When Tl2CdZnF6 (Fm-3m) is calculated with GW (G0W0 from PBE), the theoretical band gap is 6.29 eV.
We ran PBEsol on TaW2MoAs4 (Pmm2) and found that its theoretical band gap is 0.00 eV.
We ran HSE06 on BaAuInGe2 (I4mm) (on the lattice of BaAuAlGe2) and found that its theoretical band gap is 0.00 eV.
We ran HSE06 on Ge3Se4O2 (P1) and found that its theoretical band gap is 2.25 eV.
When LaNiBi (F-43m) is calculated with PBEsol, the theoretical band gap is 0.40 eV.
We ran HLE17 on Ti3CuAl2 (P2/m) and found that its theoretical band gap is 0.00 eV.
When InAl2S3 (C2/m) is calculated with DD-r²SCANH, the theoretical band gap is 2.80 eV.
When Cd2AlNO2 (Cmc21) is calculated with HSE06, the theoretical band gap is 1.95 eV.
When ordered MgSe0.5Te0.5 (P4/mmm) (+1.12% [100]/[001] shear strain) is calculated with DD-PBE0, the theoretical band gap is 1.36 eV.
We ran HSE06 on pyrochlore lutetium titanate (under uniaxial strain of +1% in the [001] direction) and found that its theoretical band gap is 4.30 eV.
We ran HSE06 on TiSi3C4 (P3m1) (+2.4% [1-100] uniaxial strain, lateral dimensions fixed) and found that its theoretical band gap is 1.66 eV.
When CaMn2O5 (Pmmn) is calculated with PBEsol, the theoretical band gap is 0.33 eV.
When ScNb2B6 (P6/mmm) is calculated with HSE06, the theoretical band gap is 0.00 eV.
When Sc2Cu2S2TeSe (Cm) is calculated with optB88-vdW, the theoretical band gap is 0.42 eV.
When ZnHgSi2O6 (R3) is calculated with HSE06, the theoretical band gap is 3.70 eV.
We ran GAM on CdI2-type vanadium diiodide and found that its theoretical band gap is 0.84 eV.
We ran HISS on Hf2WN3 (I4/mmm) and found that its theoretical band gap is 0.00 eV.
When LaPdGeO (P4/nmm) is calculated with HSE06, the theoretical band gap is 0.00 eV.
When ordered Rb0.5Na0.5Br (P4/nmm) is calculated with DD-RSH-CAM, the theoretical band gap is 6.95 eV.
As measured, unstrained CrSi2 (P6222) has a band gap of 0.3 eV (300 K). We ran PBEsol on hexagonal chromium disilicide (under uniaxial strain of +3% in the [11-20] direction) and found that its theoretical band gap is 0.30 eV.
We ran sX-LDA on CsO4I (I41/amd) and found that its theoretical band gap is 5.02 eV.
When Nb3Rh (Pm-3n) is measured, the band gap is 0 eV (A15, a metal, no gap). We ran HSE12 on A15 Nb3Rh and found that its theoretical band gap is 0.00 eV.
We ran rSCAN on barium cyanamide (R-3m) (under biaxial strain of +0.5% in the (0001) plane) and found that its theoretical band gap is 3.08 eV.
We ran HSE06 on Sc4TiO8 (C2/m) (under biaxial strain of +1.5% in the (010) plane) and found that its theoretical band gap is 4.48 eV.